Calculated properties

When the reaction MoOCl3(g) + NH3(g) → Mo(s) + 1/2 N2(g) + 1/2 O2(g) + 3 HCl(g) is calculated with RPBE//rev-vdW-DF2 (remark: this method missed its lab check, putting depositions too far uphill), the reaction energy from total electronic energies is 3.81 eV, the Gibbs free energy change at 200 °C for gaseous reactants and products each at 1 bar is 2.45 eV, the Gibbs free energy change at 300 °C for gaseous reactants and products each at 1 bar is 2.23 eV and the Gibbs free energy change at 400 °C for gaseous reactants and products each at 1 bar is 2.01 eV.